DFT results

| compound | space group | system | functional | result |
|---|---|---|---|---|
| GeSbSe3 | R-3 | - | PET-OMat-S+D3(BJ) (machine-learned potential) | average volume per atom 26.0 Å³ per atom |
| Sn2ZnMg3O8 | Imm2 | neutral oxygen vacancy (VO) (next to 3 Mg and 1 Sn), 28-atom cell | hybrid DFT (HSE06) | average outward movement of the atoms coordinating the defect site 0.054 Å; maximum host-atom displacement Δr_max 0.269 Å |
| Sn3Zr2Se10 | C2/m | two-dimensional structure, 2 layers | DFT-LDA | EA 5.48 eV |
| Al5In3P6Sb2 | Cm | neutral indium vacancy (VIn) (site 1 of 3), 48-atom cell | WC | density of states within about 0.4 eV of the Fermi energy 0.173 states/eV per atom |
| Al3CuNi | - | slab cut parallel to the (11-20) plane, about 8 Å thick, with In for the outermost Al | DFT (r2SCAN) | electron work function 4.25 eV |
| half-Heusler IrNbGe | F-43m | neutral iridium antisite on the germanium site (IrGe), 48-atom cell | GAM | net spin magnetization integrated over the cell 0.971 μB; maximum spin magnetic moment on a single atom 0.341 μB |
| germanium diselenide | Fdd2 | germanium-site rhenium (ReGe) (site 1 of 2), 1 in 12 | DFT (r2SCAN) | ⟨d_NN⟩ (dopant site, 4-fold coordination) 2.454 Å; relative change in volume per atom -0.647 % |
| InPdLa (10-10) | P-62m | 13.1 Å film | DFT (r2SCAN) | density of states within about 0.2 eV of the Fermi energy 0.749 states/eV per atom |